{"compound": "Si-terminated fluorite-type CoSi2(111) with one N adatom per surface cell", "system": "cleaved so that the top layer lies 0.77 Å above the next layer, (Co), surface cell of 147 Å²", "method": "PBEsol + Boltzmann transport", "remark": "the same calculation in r2SCAN missed its lab check on pure metals", "1 − p, with p the Fuchs specularity parameter (0 for specular reflection)": 0.742, "surface-scattering contribution to the resistivity–thickness product per surface, thick-film limit [μΩ cm nm]": 13.79, "diffuse scattering cross section per defect [Å²]": 59.9, "defect-induced increase in the resistivity-thickness product, scaled to a defect density of 1 nm⁻² [μΩ cm nm]": 11.13}
{"compound": "solid In(C9H11F6N2O)(Me)2 (C9H11F6N2O has SMILES CN(C)CCN=C(C=C([O-])C(F)(F)F)C(F)(F)F)", "system": "disordered molecular crystal modeled as ordered, space group P21/c, 4 formula units in the primitive cell", "method": "rev-vdW-DF2", "remark": "this method missed its lab check on differences between like compounds; this functional's sublimation energies depend on the pseudopotentials", "ΔE_sub (static, no vibrations) [kJ mol⁻¹]": 110.2, "sublimation enthalpy ΔH_sub at 298 K [kJ mol⁻¹]": 104.4, "static sublimation energy without molecular relaxation [kJ mol⁻¹]": 117.6, "negative of the intramolecular strain energy in the crystal [kJ mol⁻¹]": -7.4}
{"compound": "glassy InGaZnO4", "system": "O atom (bonded to 2 Ga and 1 Zn at 1.93 to 1.97 Å), defect-free, melt-quenched sample 4", "method": "HSE06 on r²SCAN geometries", "remark": "such values missed their lab check; a learned potential made the glass", "¹⁷O quadrupolar coupling constant C_Q [MHz]": 5.56}
{"compound": "dissociation of adsorbed Ru(cyclo[CCHCHCHCHCH]) into Ru* and cyclo[CCHCHCHCHCH]* on Ru(10-15)", "method": "RPBE//rev-vdW-DF2", "remark": "no saddle, and the path may rise further", "E_max(proposed path) − E(adsorbed reactant) [eV]": 0.33}
{"compound": "a parallel bilayer of MoS2 in AbA BcB stacking", "system": "sites lettered from the bottom, anions in capitals", "method": "LDA", "remark": "not checked against measurements", "valence band maximum with respect to the top-surface vacuum level [eV]": -5.649, "CBM vs. vacuum (top surface) [eV]": -4.483}
{"compound": "10-cation-layer free-standing (11-20) slab of hexagonal wurtzite ZnO (P63mc)", "system": "NH3 uptake: 1 per 29 Å² per face", "method": "r²SCAN+rVV10", "remark": "not checked against measurements", "effective coordination number in cation layer 1 from the surface, averaged over both faces": 3.5, "effective coordination number in cation layer 2 from the surface, averaged over both faces": 4.0, "effective coordination number in cation layer 3 from the surface, averaged over both faces": 4.0, "effective coordination number in cation layer 4 from the surface, averaged over both faces": 4.0, "effective coordination number in cation layer 5 from the surface, averaged over both faces": 4.0}
{"compound": "gas-phase reaction Mg(NEt2)2 → Mg(NEt2) + NEt2", "method": "a collision-limit estimate on PBE0-D3(BJ)", "remark": "not checked against measurements", "log10 of the upper limit to the high-pressure-limit rate constant (s⁻¹) at 200 °C": -11.6, "log10 of the upper limit to the high-pressure-limit rate constant (s⁻¹) at 300 °C": -6.1, "log10 of the upper limit to the high-pressure-limit rate constant (s⁻¹) at 400 °C": -2.3}
{"compound": "tetragonal polymorph of Hf0.5Zr0.5O2 (P42/nmc) with germanium replacing 6.25% of the host cations", "system": "polar-phase (001) in-plane lattice, ε∥ = -1%, this phase in its lowest-energy epitaxial orientation, single quasirandom Hf15Zr15Ge2O64 supercell", "method": "LDA", "remark": "not checked against measurements", "smallest pseudocubic lattice constant [Å]": 4.927, "second-longest pseudocubic lattice parameter [Å]": 5.029, "max(apc, bpc, cpc) [Å]": 5.162}
{"compound": "EtI adsorbed on bare monoclinic WO3(001)", "system": "0.92 intact molecules per nm²", "method": "HSE06-D3//r²SCAN+rVV10", "remark": "not checked against measurements", "Ead (negative values indicate attraction to the surface) [eV]": -0.91}
{"compound": "wurtzite GaN", "space_group": "P63mc", "system": "Si on Ga's site next to interstitial N, charge 0, atom: N with 1 N at 1.44 Å, 1 Si at 1.66 Å and 1 Ga at 1.86 Å, part of the defect", "method": "r2SCAN", "QTAIM atomic charge of N in the ground state [e]": -1.41, "change in N Bader charge relative to the perfect crystal [e]": 0.20}
{"compound": "gaseous AsO2H", "system": "name: hydridodioxoarsenic", "method": "ωB97M-V//ωB97X-D3(BJ)", "remark": "not checked against measurements", "first vertical ionization energy [eV]": 11.80, "adiabatic IP [eV]": 11.34, "E(neutral) − E(anion) with both at the neutral equilibrium geometry [eV]": 0.73, "AEA [eV]": 2.10}
{"compound": "amorphous SiO2 with 4.1 OH per nm²", "system": "reaction O-[C3H9Si]* + Ru(acac)2(CO)2 → O-Ru(acac)(CO)2* + [C3H9Si]acac (Ru(acac)2(CO)2 = bis(acetylacetonato)dicarbonylruthenium) at a full inhibitor layer of (dimethylamino)trimethylsilane (bound by SiMe3(NMe2) + H* → SiC3H9* + C2H7N; 2.8 per nm²), less one molecule per cell,, 1.45 nm² cell, gas at 10 Pa", "method": "transition-state theory on ωB97M-V//r²SCAN+rVV10", "remark": "not checked against measurements; a higher saddle may lie on the way; crowded by its periodic images; one patch of a glass that a learned potential made; the slab has a lower form; with estimated vibrations", "log10 k_fwd (k_fwd in s⁻¹, adsorbed reactant) at 250 °C": -15.5}